Computed values

Calculations on bond scission CH3CH2I* → C2H5* + I* on Mo(110) bearing 1.1 coadsorbed toluene per nm² (supercell area of 1.75 nm²) with harmonic transition-state theory on optB88-vdW//rev-vdW-DF2 (remark: the same calculation in rev-vdW-DF2 missed its lab check on clean surfaces' barriers; any barrier to entering the layer is left out; further bonds break past the saddle) yield a log₁₀ of the reaction probability per gas-surface collision at 300 °C, without blocking by the layer of 0.0.
With harmonic transition-state theory on rev-vdW-DF2, we obtain for the reaction Ir(MeCp)(cod)* → Ir(cyclo[C(CH2)CHCHCHCH])(cod)* + H* on Ir(111) precovered with 5.6 NH per nm² (1.61 nm² cell, cod: 1,5-cyclooctadiene) (remark: this method missed its lab check on clean surfaces' barriers; the layer has a lower arrangement that the search missed; the barrier may be too high, as the path starts above the reactants' lowest state; the search may have missed a lower arrangement of the layer; any barrier to entering the layer is left out; may be too fast, as any rise to the separated fragments isn't counted) a log₁₀ of the reaction probability per gas-surface collision at 300 °C, without blocking by the layer of -6.3.
With harmonic transition-state theory on r2SCAN+rVV10//rev-vdW-DF2, we obtain for the reaction Rh(acac)(cod)* → Rh(cod)* + acac* on Rh(111) precovered with 23.5 B per nm² (1.57 nm² cell, acac: acetylacetonate, cod: 1,5-cyclooctadiene) (remark: the same calculation in rev-vdW-DF2 missed its lab check on clean surfaces' barriers; the layer has a lower arrangement that the search missed; the barrier may be far too high, as the path may not begin at the reactant's lowest pose; the saddle has no imaginary mode on a rigid slab; the surface itself rearranges; the search may have missed a lower arrangement of the layer; DFT didn't follow the whole path; the saddle is mainly another motion than the bond's breaking; the slab's lower magnetic state isn't used; may be too fast, as any rise to the separated fragments isn't counted) a base-10 logarithm of the reactive sticking coefficient at 300 °C of 0.0.
With harmonic transition-state theory on RPBE//rev-vdW-DF2, we obtain for the dissociation of adsorbed HCHO into adsorbed CH2 and O on Ru(0001) with 1.3 preadsorbed ethylbenzene molecules per nm² (1.59 nm² cell, PhEt: ethylbenzene) (remark: any barrier to entering the layer is left out) a log₁₀ of the reaction probability per gas-surface collision at 300 °C, without blocking by the layer of -7.1.